compound; symmetry; case; theory; remark; result; experimental value
Ru2Al3; I4/mmm; neutral Al vacancy (next to 9 Al and 5 Ru), 45-atom cell, Ru-rich; GGA-PBE; doubtful: it includes the strain energy of another functional's geometry; formation energy E_f 1.45 eV; -
ZrSSe; P-3m1; sheet, 4 layers; GGA-PBE; -; IP 5.93 eV; -
Zr₃GeO₈; I4̄2m; vanadium substitutional on Zr (4-fold site), 16.7% V substitution; GGA-PBEsol; -; "M_tot per cell 1 μ_B; maximum atom-resolved spin moment 0.915 μ_B"; -
W₃NbS₈; P6̄m2; -; r²SCAN; doubtful; DOS near EF (about ±0.4 eV) 0.180 states/eV per atom; -
Pd₄S; P4̄2₁c; -; GGA-PBEsol; -; DOS near EF (about ±0.2 eV) 0.509 states/eV per atom; -
FeTl₂GeTe₄ (100); I4̄2m; 4.1 Å thick layer; GGA-PBEsol; -; "⟨dNN⟩ 2.797 angstrom; distance between the top and bottom atomic planes of the slab 2.677 angstrom; smallest interatomic separation 2.572 angstrom"; -
ordered In₀.₅Ga₀.₅Bi; P4̄m2; -; GGA-PBEsol; doubtful: it includes the strain energy of another functional's geometry; E_form 0.04 eV atom⁻¹; -
SiO₂; P1; point defect As_O (site 3 of 8), 1 out of 16; WC; doubtful: it includes the strain energy of another functional's geometry; energy of substitution 6.32 eV; -
Sb₂SSeTe; R3m; sheet, 1-layer; PBE+D3(BJ); doubtful; CBM depth below vacuum 4.45 eV; -
Ta₂Se₅; Pbam; neutral point defect Vac_Se (site 1 of 3), cell size N_atoms = 28; revTPSS; doubtful; "M_tot per cell 0.403 μ_B; maximum atom-resolved spin moment 0.058 μ_B"; -
ScYO₃; R3c; -; GGA-PBE; -; "density 4.600 g/cm3; length of lattice vector a 5.591 angstrom; average distance from Sc to its 6 nearest neighbors 2.148 angstrom"; ScYO3 (perovskite, Pnma): density = 4.931 g/cm³ (from unit-cell volume)
SnMo₂WTe₈; Pm; point defect As_Te (site 8 of 8), 1 out of 16; vdW-DF-C09; -; DOS near EF (about ±0.4 eV) 0.473 states/eV per atom; -
HgCd₃STe₃; R3m; -; PET-OMat-S+D3(BJ) (machine-learned potential); -; "arithmetic mean of the Voigt and Reuss shear moduli 12.84 GPa; VRH Young's modulus 34.42 GPa; single-crystal elastic constant C11 63.14 GPa; single-crystal elastic constant C12 32.82 GPa; single-crystal elastic constant C13 20.95 GPa; single-crystal elastic constant C33 52.53 GPa"; -
C40 VSi2; P6422; (0001) surface, 4.2 Å film; GGA-PBEsol; -; vacuum work function 4.22 eV; VSi2 (P6222): work function = 3.2 eV (298 K)
CoTe2; P-3m1; -; PET-OMat-S (machine-learned potential); doubtful: it includes the strain energy of another functional's geometry; E_form -0.21 eV atom⁻¹; CoTe2 (Pnnm): formation enthalpy = -19.5 kcal/mol (measured at 603-723 K, corrected to 298 K with estimated heat capacity change, emf cell)
BiSb₃Se₆; -; neutral point defect Vac_Se (site 1 of 6) in a sheet, 20-atom supercell, elemental reference states; PET-OMat-S (machine-learned potential); -; formation energy E_f 1.50 eV; -
Ga₂In₃P₂As₃ (112̄0); R3m; 4.2 Å thick layer; GGA-PBE; -; E_surf 0.38 J m-2; -
TlI; Cmcm; sheet, 1 layer; rev-vdW-DF2; -; energy of cleavage 0.31 J m-2; -
Hf₃Ge₂ (100); P4/mbm; 7.1 Å thick layer; rev-vdW-DF2; doubtful: it includes the strain energy of another functional's geometry; E_surf 2.35 J m-2; -
TiSi₃O₈; Immm; point defect P_O (site 2 of 3), 1 out of 24; PW91; -; "M_tot per cell 1 μ_B; maximum atom-resolved spin moment 0.685 μ_B"; -
NbMnSi₂ (001); P2₁; 9.5 Å thick layer; GGA-PBEsol; -; E_surf 2.29 J m-2; -
tetragonal perovskite HfSrO₃; -; point defect Sc_Hf, 1 out of 8; PBEsol+U; doubtful: the moment doesn't fit the electron count, so bands are partly filled on this k-mesh; "M_tot per cell 0.734 μ_B; maximum atom-resolved spin moment 0.054 μ_B"; -
MgGePb₂N₄; I4̄; -; GGA-PBE; -; DOS near EF (about ±0.4 eV) 0.191 states/eV per atom; -
Al₈Te₄Se₃S; -; sheet; r²SCAN; -; average electron effective mass 0.46 mₑ; -
Sc4AlInN6; C2/m; -; GGA-PBEsol; -; "calculated max. energy gap near EF 0.835 eV; calculated energy gap between occupied and unoccupied states 0.835 eV"; -
rock-salt InN; Fm-3m; (001) surface, 9.3 Å film; revPBE+D3(BJ); -; vacuum work function 4.10 eV; -
AlTa₃Si₂C₅; Cm; -; GGA-PBEsol; -; E_form 0.06 eV atom⁻¹; -
Pb2SnGeCl8; P2/m; -; GGA-PBEsol; doubtful; hole effective mass (harmonic mean over directions) 1.369 mₑ; -
ordered AlTe₀.₅S₀.₅; -; sheet; GLLB-SC; -; average electron effective mass 0.54 mₑ; -
Ge8Te5Se3; -; sheet; revPBE; doubtful: it includes the strain energy of another functional's geometry; alloy formation energy referenced to the corresponding GeTe and GeSe sheets 5.330 meV/atom; -
SnSi2GeO8; Pmmm; -; GGA-PBEsol; -; "density 5.533 g/cm3; ⟨dNN⟩ 1.840 angstrom; length of lattice vector a 2.867 angstrom; lattice parameter b 6.264 angstrom; unit-cell edge length c 6.274 angstrom; average distance from Si to its 6 nearest neighbors 1.857 angstrom"; -
MoB4; Immm; neutral Mo vacancy, 25-atom cell; GGA-PBE; doubtful: the average over energy may be far from the value at the Fermi level itself, and can even change the other way; DOS near EF (about ±0.4 eV) 0.202 states/eV per atom; -